formula; space group; system; theory; remark; result
SrPdGa3; Cmcm; +3% uniaxial strain along [100], other dimensions held; r2SCAN meta-GGA; -; "mean distance to the nearest neighbour 2.691 Å; shortest distance from Pd to its first shell of neighbours 2.538 Å; longest distance from Pd to its first shell of neighbours 2.587 Å"
HfZr3N4; Cmmm; +3.38% shear strain between [100] and [001]; r2SCAN meta-GGA; -; "mean distance to the nearest neighbour 2.236 Å; shortest distance from Zr to its first shell of neighbours 2.247 Å; longest distance from Zr to its first shell of neighbours 2.369 Å"
rock-salt indium nitride; Fm-3m; on the lattice of HfN; DFT (PBE); -; "mean distance to the nearest neighbour 2.267 Å; mean distance from the In site to its 6 nearest neighbours 2.267 Å"
Nb2WRuO8; Cmm2; +2% biaxial strain in the (001) plane, other dimensions held; DFT (PBE); -; "mean distance to the nearest neighbour 2.025 Å; shortest distance from Ru to its first shell of neighbours 2.039 Å; longest distance from Ru to its first shell of neighbours 2.104 Å"
LaPdSb2; P4/nmm; on the lattice of LaAgSb2; DFT (PBEsol); -; "mean distance to the nearest neighbour 2.940 Å; mean distance from the Pd site to its 8 nearest neighbours 2.888 Å"
In3Ga3Al2As8; P3m1; +2.4% biaxial strain in the (0001) plane, other dimensions held; DFT (PBE); -; "mean distance to the nearest neighbour 2.562 Å; shortest distance from Ga to its first shell of neighbours 2.525 Å; longest distance from Ga to its first shell of neighbours 2.592 Å"
TaVS5; Pmm2; +2.25% shear strain between [100] and [010]; PBE+D3(BJ); -; "mean distance to the nearest neighbour 2.237 Å; shortest distance from Ta to its first shell of neighbours 2.343 Å; longest distance from Ta to its first shell of neighbours 2.395 Å"
CrVO4 (chromium vanadate); Cmcm; on the lattice of CrPO4; r2SCAN meta-GGA; -; "mean distance to the nearest neighbour 1.732 Å; mean distance from the V site to its 4 nearest neighbours 1.704 Å"
SnPt4Se10; -; sheet, +2% biaxial strain in its plane; DFT (PBEsol); -; "mean distance to the nearest neighbour 2.523 Å; height between the outermost atoms 2.940 Å; shortest distance from Se to its first shell of neighbours 2.504 Å; longest distance from Se to its first shell of neighbours 2.728 Å"
Re2Se2STe; -; sheet; DFT (PBEsol); -; "mean distance to the nearest neighbour 2.466 Å; height between the outermost atoms 3.536 Å; lattice constant a 3.134 Å; lattice constant b 5.936 Å; mean distance from the Re site to its 6 nearest neighbours 2.542 Å"
GaBP2; P-4m2; on the lattice of AlBP2; DFT (PBE); -; "mean distance to the nearest neighbour 2.127 Å; mean distance from the Ga site to its 4 nearest neighbours 2.322 Å"
Au2CuGe3; P-3m1; +1.5% biaxial strain in the (0001) plane, other dimensions held; DFT (PBE); -; "mean distance to the nearest neighbour 2.645 Å; shortest distance from Ge to its first shell of neighbours 2.610 Å; longest distance from Ge to its first shell of neighbours 2.766 Å"
As2Se3; -; sheet; DFT (PBEsol); -; "mean distance to the nearest neighbour 2.401 Å; height between the outermost atoms 2.937 Å; lattice constant a 4.145 Å; lattice constant b 12.02 Å; mean distance from the Se site to its 2 nearest neighbours 2.438 Å"
Cd4ZnTe5; Imm2; -4.5% biaxial strain in the (001) plane, other dimensions held; DFT (PBE); -; "mean distance to the nearest neighbour 2.709 Å; shortest distance from Cd to its first shell of neighbours 2.772 Å; longest distance from Cd to its first shell of neighbours 2.788 Å"
Al2AsSb; P3m1; -3% biaxial strain in the (0001) plane, other dimensions held; r2SCAN meta-GGA; -; "mean distance to the nearest neighbour 2.488 Å; shortest distance from Sb to its first shell of neighbours 2.562 Å; longest distance from Sb to its first shell of neighbours 2.636 Å"
BaLaCo2O6; P4/mmm; +2% biaxial strain in the (001) plane, other dimensions held; DFT (PBEsol); -; "mean distance to the nearest neighbour 2.083 Å; shortest distance from Ba to its first shell of neighbours 2.777 Å; longest distance from Ba to its first shell of neighbours 2.834 Å"
Ta3Se5S; -; two-dimensional crystal, on the lattice of Mo3Se5S; DFT (PBE); -; "mean distance to the nearest neighbour 2.519 Å; height between the outermost atoms 3.516 Å; mean distance from the Ta site to its 6 nearest neighbours 2.559 Å"
SnSc2Te4; R-3m; on the lattice of GeSc2Te4; rVV10; -; "mean distance to the nearest neighbour 2.955 Å; mean distance from the Sn site to its 6 nearest neighbours 3.150 Å"
face-centered cubic potassium; -; -; DFT (PBEsol); doubtful; "mean distance to the nearest neighbour 4.648 Å; lattice constant a 6.574 Å; shortest distance from K to another atom 4.648 Å"
ScRe6Sn6; P6/mmm; on the lattice of ScMn6Sn6; DFT (PBE); -; "mean distance to the nearest neighbour 2.757 Å; mean distance from the Re site to its 10 nearest neighbours 2.739 Å"
Sn3S4Se2; -; two-dimensional crystal, +1% biaxial strain in its plane; DFT (PBEsol); -; "mean distance to the nearest neighbour 2.610 Å; height between the outermost atoms 3.082 Å; shortest distance from Se to its first shell of neighbours 2.690 Å; longest distance from Se to its first shell of neighbours 2.706 Å"
CdCO3; R-3c; on the lattice of ZnCO3; DFT (PBEsol); -; "mean distance to the nearest neighbour 1.437 Å; mean distance from the Cd site to its 6 nearest neighbours 2.118 Å"
TlBr; -; sheet, +3.2% biaxial strain in its plane; DFT (PBE); -; "mean distance to the nearest neighbour 3.092 Å; height between the outermost atoms 3.215 Å; shortest distance from Br to its first shell of neighbours 3.092 Å; longest distance from Br to its first shell of neighbours 3.464 Å"
In5N2P2As; I-4m2; +2% biaxial strain in the (001) plane, other dimensions held; DFT (PBEsol); -; "mean distance to the nearest neighbour 2.390 Å; shortest distance from P to its first shell of neighbours 2.535 Å; longest distance from P to its first shell of neighbours 2.537 Å"